Computed values

PET-OMat-S (machine-learned potential) gives PtTeSeS3 (P1, no. 1) (remark: doubtful: it includes the strain energy of another functional's geometry) a mixing energy relative to PtTeSe4 and PtTeS4 in the C2/m structure of 3.712 meV per atom.